crystal	space group	case	method	remark	result
4H-carborundum	-	vanadium at an interstitial site, in the most stable geometry along its diffusion pathway	HSE	the supercell may bias an open shell's anisotropy; not checked against measurements	lowest principal value of the elastic dipole (positive if it expands the crystal) (charge +2, Fermi level at the valence band top) 3.5 eV; middle principal value of the elastic dipole (positive if it expands the crystal) (charge +2, Fermi level at the valence band top) 20.0 eV; highest principal value of the elastic dipole (positive if it expands the crystal) (charge +2, Fermi level at the valence band top) 20.0 eV
monoclinic HfO2	P21/c	interstitial Cu, in its lowest form at each charge	r²SCAN	the supercell may bias an open shell's anisotropy; not checked against measurements	lowest principal value of the elastic dipole (positive if it expands the crystal) (charge +2, Fermi level at the valence band top) 1.9 eV; middle principal value of the elastic dipole (positive if it expands the crystal) (charge +2, Fermi level at the valence band top) 9.6 eV; highest principal value of the elastic dipole (positive if it expands the crystal) (charge +2, Fermi level at the valence band top) 13.4 eV
cubic Y2O3	Ia-3	interstitial Mg, in the lowest form on its migration path	GGA-PBEsol	a rival form or path lies close; not checked against measurements	lowest principal value of the elastic dipole (positive if it expands the crystal) (charge +2, Fermi level at the valence band top) 8.4 eV; middle principal value of the elastic dipole (positive if it expands the crystal) (charge +2, Fermi level at the valence band top) 9.4 eV; highest principal value of the elastic dipole (positive if it expands the crystal) (charge +2, Fermi level at the valence band top) 11.3 eV
2H-aluminium nitride	-	Sb at an interstitial site (Sb<sub>i</sub>), in the most stable geometry along its diffusion pathway	HSE	depends on the cell's size; a rival form or path lies close; not checked against measurements	lowest principal value of the elastic dipole (positive if it expands the crystal) (charge -1, Fermi level at the valence band top) 31.5 eV; middle principal value of the elastic dipole (positive if it expands the crystal) (charge -1, Fermi level at the valence band top) 38.5 eV; highest principal value of the elastic dipole (positive if it expands the crystal) (charge -1, Fermi level at the valence band top) 45.9 eV
indium gallium zinc oxide	P2/m, no. 10	Li–Ga complex (Li<sub>Zn</sub>–Ga<sub>Zn</sub>), cation-ordered structure, lowest-energy configuration for each charge state	HSEsol	the supercell may bias an open shell's anisotropy; not checked against measurements	lowest principal value of the elastic dipole (positive if it expands the crystal) (charge +1, Fermi level at the valence band top) -5.8 eV; middle principal value of the elastic dipole (positive if it expands the crystal) (charge +1, Fermi level at the valence band top) -3.2 eV; highest principal value of the elastic dipole (positive if it expands the crystal) (charge +1, Fermi level at the valence band top) 3.6 eV
sapphire (aluminum(III) oxide)	-	Ca-on-Al substitution (Ca<sub>Al</sub>), most stable configuration of each charge state	DD-r2SCAN	the supercell may bias an open shell's anisotropy; not checked against measurements	lowest principal value of the elastic dipole (positive if it expands the crystal) (charge 0) 18.3 eV; middle principal value of the elastic dipole (positive if it expands the crystal) (charge 0) 20.7 eV; highest principal value of the elastic dipole (positive if it expands the crystal) (charge 0) 26.3 eV
wurtzite GaN	P63mc	interstitial N next to interstitial N, in its lowest form at each charge	HSE	not checked against measurements	lowest principal value of the elastic dipole (positive if it expands the crystal) (charge +2, Fermi level at the valence band top) 10.4 eV; middle principal value of the elastic dipole (positive if it expands the crystal) (charge +2, Fermi level at the valence band top) 23.7 eV; highest principal value of the elastic dipole (positive if it expands the crystal) (charge +2, Fermi level at the valence band top) 44.2 eV
wurtzite zinc monoxide	-	Mo-on-Zn substitution (Mo<sub>Zn</sub>), most stable configuration of each charge state	r²SCAN	not checked against measurements	lowest principal value of the elastic dipole (positive if it expands the crystal) (charge +3, Fermi level at the valence band top) 12.8 eV; middle principal value of the elastic dipole (positive if it expands the crystal) (charge +3, Fermi level at the valence band top) 19.3 eV; highest principal value of the elastic dipole (positive if it expands the crystal) (charge +3, Fermi level at the valence band top) 19.7 eV
rock salt magnesium monoxide	-	Os-on-Mg substitution (Os<sub>Mg</sub>), most stable configuration of each charge state	DD-r2SCAN	the supercell may bias an open shell's anisotropy; not checked against measurements	lowest principal value of the elastic dipole (positive if it expands the crystal) (charge +2, Fermi level at the valence band top) 5.0 eV; middle principal value of the elastic dipole (positive if it expands the crystal) (charge +2, Fermi level at the valence band top) 6.2 eV; highest principal value of the elastic dipole (positive if it expands the crystal) (charge +2, Fermi level at the valence band top) 6.2 eV
diamond cubic elemental silicon	Fd-3m, no. 227	vacancy–Sb complex (V<sub>Si</sub>–Sb<sub>Si</sub>), in the most stable geometry along its diffusion pathway	GGA-PBEsol	a rival form or path lies close; the same calculation in r2SCAN missed its lab check	lowest principal value of the elastic dipole (positive if it expands the crystal) (charge -1, Fermi level at the valence band top) -21.2 eV; middle principal value of the elastic dipole (positive if it expands the crystal) (charge -1, Fermi level at the valence band top) -0.5 eV; highest principal value of the elastic dipole (positive if it expands the crystal) (charge -1, Fermi level at the valence band top) -0.5 eV
ordered Hf<sub>0.5</sub>Zr<sub>0.5</sub>O<sub>2</sub>	Pc, no. 7	O self-interstitial (O<sub>i</sub>), atomically ordered alloy, global-minimum geometry for each charge state q	DD-r2SCAN	not checked against measurements	lowest principal value of the elastic dipole (positive if it expands the crystal) (charge 0) 0.7 eV; middle principal value of the elastic dipole (positive if it expands the crystal) (charge 0) 8.9 eV; highest principal value of the elastic dipole (positive if it expands the crystal) (charge 0) 15.9 eV
C	Fd-3m	interstitial Si, in the lowest form on its migration path	GGA-PBEsol	the same calculation in r2SCAN missed its lab check	lowest principal value of the elastic dipole (positive if it expands the crystal) (charge 0) 35.2 eV; middle principal value of the elastic dipole (positive if it expands the crystal) (charge 0) 41.5 eV; highest principal value of the elastic dipole (positive if it expands the crystal) (charge 0) 83.8 eV
hexagonal lanthanum sesquioxide	-	O–Al complex (O<sub>i</sub>–Al<sub>La</sub>), most stable configuration of each charge state	r²SCAN	the pair may not be bound; not checked against measurements	lowest principal value of the elastic dipole (positive if it expands the crystal) (charge 0) -13.0 eV; middle principal value of the elastic dipole (positive if it expands the crystal) (charge 0) -7.0 eV; highest principal value of the elastic dipole (positive if it expands the crystal) (charge 0) 2.6 eV
fcc Ir	Fm-3m	Re on Ir's site next to a vacancy of Ir, in the lowest form on its migration path	RPBE	a rival form or path lies close; the same calculation in PBEsol missed its lab check	lowest principal value of the elastic dipole (positive if it expands the crystal) -11.0 eV; middle principal value of the elastic dipole (positive if it expands the crystal) -11.0 eV; highest principal value of the elastic dipole (positive if it expands the crystal) -10.9 eV
β-gallium oxide	#12	Tc atom occupying a Ga lattice site, most stable geometry for each charge state	DD-r2SCAN	the supercell may bias an open shell's anisotropy; not checked against measurements	lowest principal value of the elastic dipole (positive if it expands the crystal) (charge 0) 4.4 eV; middle principal value of the elastic dipole (positive if it expands the crystal) (charge 0) 5.9 eV; highest principal value of the elastic dipole (positive if it expands the crystal) (charge 0) 8.6 eV
monoclinic zirconium(IV) oxide	-	Ba-on-Zr substitution (Ba<sub>Zr</sub>), most stable configuration of each charge state	r²SCAN	not checked against measurements	lowest principal value of the elastic dipole (positive if it expands the crystal) (charge -2, Fermi level at the valence band top) 12.8 eV; middle principal value of the elastic dipole (positive if it expands the crystal) (charge -2, Fermi level at the valence band top) 25.3 eV; highest principal value of the elastic dipole (positive if it expands the crystal) (charge -2, Fermi level at the valence band top) 34.6 eV